DFT results

1. CaPtGa$_{2}$ (001) in Cmcm, film thickness 6.9 Å: HSE06 hybrid DFT density of states within about 0.2 eV of the Fermi level 0.326 states/eV per atom
2. Nb$_{2}$Ni$_{3}$Si Laves phase, neutral niobium-on-nickel antisite defect, 36-site supercell: r2SCAN+rVV10 density of states within about 0.4 eV of the Fermi level 1.070 states/eV per atom
3. Cu2SiSe4 in I-42m, (101) surface, 9.5 Å film: HSE06 hybrid DFT (remark: doubtful: it includes the strain energy of another functional's geometry) surface energy 0.18 J/m²
4. Ir$_{4}$BiSb$_{3}$Se$_{4}$ in R3: DFT (PBEsol) volume 20.0 Å³ per atom
5. Ba2Mg4GaSn3 in C222, Cd substituting for Mg (site 2 of 3), 1 in 12: PET-OMAD-S (machine-learned potential) substitution energy 0.20 eV
6. Ga$_{2}$Se$_{5}$ in C2/m: PET-OMAD-S+D3(BJ) (machine-learned potential) volume 22.4 Å³ per atom
7. In$_{3}$Ga$_{2}$AsSb$_{4}$ in Imm2: DFT-LDA (remark: doubtful: it includes the strain energy of another functional's geometry) formation energy -0.10 eV per atom
8. K2NiF4-type Ba$_{2}$ZrO$_{4}$, cobalt dopant on a zirconium site, sublattice concentration 1/5: r2SCAN+rVV10 substitution energy 8.92 eV
9. Hf$_{4}$IrZn$_{3}$ in Pmmm, neutral hafnium-site vacancy (next to 6 Hf, 4 Ir and 4 Zn), 32-site supercell: HSE06 hybrid DFT density of states within about 0.4 eV of the Fermi level 0.370 states/eV per atom
10. CoPt3 in I4/mmm, (100) surface, 7.6 Å film: BEEF-vdW work function 5.50 eV
11. HfNiAuAl in P-3m1, neutral gold-site vacancy, 32-atom simulation cell, with respect to the elemental phases: r2SCAN meta-GGA formation energy 1.78 eV
12. Mg$_{3}$CdZn$_{4}$O$_{8}$ in C2: HSE06 hybrid DFT (remark: doubtful: it includes the strain energy of another functional's geometry) formation energy -1.91 eV per atom
13. Y$_{3}$Sb$_{2}$Se (11-20) in P-3m1, film thickness 4.2 Å: HISS+SOC work function 3.19 eV
14. VNi2Al in P4/mmm, (110) surface, 7.5 Å film: HSE06 hybrid DFT (remark: doubtful: it includes the strain energy of another functional's geometry) surface energy 2.02 J/m²
15. Sr$_{2}$RhPtN in P4/mmm, carbon dopant on a nitrogen site, sublattice concentration 1/6: HSE06 hybrid DFT substitution energy 1.59 eV
16. Ga2Al3BAs6 in Cm: r2SCAN meta-GGA mean distance from As to its nearest neighbour 2.302 Å